HSE06 gives Lu2Sr3Si3O12 (space group Ia-3d, no. 230) a formation energy of -3.25 eV/atom. r2SCAN predicts that the (10-12) surface of BaIr2O6 (space group P-31m) has a work function of 4.78 eV. band alignment (HSE06, as a correction to r²SCAN+rVV10) gives GeSi11C12(010) (space group Pm, no. 6) (against: water) a margin for making hydrogen at pH 7 by HSE06 of 0.86 eV, a margin for making oxygen at pH 7 by HSE06 of 0.97 eV and a limiting margin for splitting neutral water by HSE06 at the most stable face of 0.86 eV. r2SCAN gives the (100) surface of TaMoO4 (space group P-1) an adsorption energy of whole H2 in r2SCAN of -0.42 eV.